Computed values

## tetragonal Ti4NiPt [#123], 1 + 1 superlattice
PET-OMat-S (machine-learned potential) results
heat of formation: -0.49 eV/atom

## monoclinic Y2Hf4C3N3 [#10], 1 + 1 superlattice
PBEsol results
heat of formation: -1.43 eV/atom

## monoclinic WBC [#10], 1 + 1 superlattice
PET-OMAD-S (machine-learned potential) results
heat of formation: 0.01 eV/atom

## cubic ordered RuSi0.5Ge0.5 [#225], 1 + 1 superlattice
PBEsol results
heat of formation: -0.49 eV/atom

## trigonal Ti4SnSb [#164], 2 + 2 superlattice
AM05 results
remark: doubtful: it includes the strain energy of another functional's geometry
heat of formation: -0.41 eV/atom

## orthorhombic Mo2W2Ir2PtAg [#25], 1 + 1 superlattice
rSCAN results
remark: doubtful: it includes the strain energy of another functional's geometry
heat of formation: -0.07 eV/atom

## tetragonal zinc gallium sulfide (ZnGa2S4) [#111]
HSE06 results
heat of formation: -0.84 eV/atom

## LaYAu2O4 [P-3m1], 1 + 1 superlattice
MACE-MPA-0 (machine-learned potential) results
heat of formation: -2.33 eV/atom

## monoclinic AgCuAl2Se2Te2 [#5]
HSE06 results
heat of formation: -0.63 eV/atom

## hexagonal Fe4PtNi [#191]
PET-OMat-S (machine-learned potential) results
heat of formation: 0.01 eV/atom

## Mn2Co4SiGe [P4/mmm], 1 + 1 superlattice
MACE-MPA-0 (machine-learned potential) results
heat of formation: -0.35 eV/atom

## CrB-type YGe
N12 results
heat of formation: -0.97 eV/atom

## trigonal Ir2In3 [#164]
PET-OMAD-S (machine-learned potential) results
heat of formation: -0.12 eV/atom

## rhombohedral NbWB4 [#160], 1 + 1 superlattice
PBEsol results
heat of formation: -0.55 eV/atom

## trigonal FrKAg2Te2 [#164]
MS-B86bl results
heat of formation: -0.66 eV/atom

## trigonal Sc2CuAl3 [#156]
LDA results
remark: doubtful: it includes the strain energy of another functional's geometry
heat of formation: -0.43 eV/atom

## rhombohedral ordered Mg0.5Cd0.5Sc2O [#166], 2 + 2 superlattice
SevenNet-l3i5 (machine-learned potential) results
remark: doubtful: it relaxed to a cell whose proportions differ from the given one's by over 8%
heat of formation: -1.39 eV/atom

## monoclinic wolframite scandium orthoniobate
HSE06 results
heat of formation: -3.29 eV/atom

## orthorhombic CoCuAuNi2 [#31], 2 + 2 superlattice
MACE-MPA-0 (machine-learned potential) results
heat of formation: 0.10 eV/atom

## tetragonal La4MgAgPb2 [#123], 3 + 3 superlattice
HSE06 results
heat of formation: -0.51 eV/atom

## orthorhombic ordered NbSe0.5S0.5 [#25], 1 + 1 superlattice
LDA results
heat of formation: -0.98 eV/atom

## orthorhombic In3AsSb2 [#22]
r2SCAN+SOC results
remark: doubtful: it includes the strain energy of another functional's geometry
heat of formation: -0.02 eV/atom

## tetragonal Ba2Au3Al4As [#115]
TM results
remark: doubtful: it includes the strain energy of another functional's geometry
heat of formation: -0.51 eV/atom

## rhombohedral PbTlSeBr [#160]
LDA results
remark: doubtful: it includes the strain energy of another functional's geometry
heat of formation: -0.78 eV/atom

## orthorhombic nickel monocarbide (NiC) [#63]
HSE06 results
heat of formation: 0.61 eV/atom

## tetragonal Hf2AuAl [#139]
PBEsol results
heat of formation: -0.45 eV/atom

## monoclinic AgLaPdPtAl2 [#10], 1 + 1 superlattice
r2SCAN results
heat of formation: -0.83 eV/atom

## orthorhombic ordered Rb0.5K0.5O [#39], 1 + 1 superlattice
SevenNet-0 (machine-learned potential) results
heat of formation: -1.05 eV/atom

## trigonal LuAgTe2 [#164]
PET-OMat-S (machine-learned potential) results
heat of formation: -0.85 eV/atom

## hexagonal HfZrCS [#187]
PET-OMAD-S (machine-learned potential) results
heat of formation: -1.48 eV/atom

## tetragonal V2FeRu [#123], 1 + 1 superlattice
r2SCAN results
remark: doubtful: it includes the strain energy of another functional's geometry
heat of formation: -0.18 eV/atom

## trigonal ordered CuCNSe0.5S0.5 [#156], 1 + 1 superlattice
MACE-MPA-0 (machine-learned potential) results
heat of formation: 0.13 eV/atom